## CH3CH2CH2 adsorbed on Si-terminated NiSi2(111)
optB88-vdW//rev-vdW-DF2 results
remark: the same calculation in rev-vdW-DF2 missed its lab check
formation energy (against CH4(g) and H2(g)): 0.90 eV